First-principles data

| Crystal | Symmetry | Case | Method | Result |
|---|---|---|---|---|
| InGaSb₂ | No. 115 | m/n superlattice, m = 2, n = 2 | DFT (PBE) | ρ 5.349 g/cc; ⟨d_NN⟩ 2.768 Å; unit cell dimension a 4.544 Å; c 12.87 Å; mean interatomic distance between indium and its 4 nearest neighbouring atoms 2.846 Å; mean interatomic distance between gallium and its 4 nearest neighbouring atoms 2.724 Å |
| MoSTe | No. 160 | - | PBE+D3(BJ) | ρ 6.942 g/cc; ⟨d_NN⟩ 2.516 Å; unit cell dimension a 3.328 Å; c 19.13 Å; mean interatomic distance between tellurium and its 3 nearest neighbouring atoms 2.712 Å |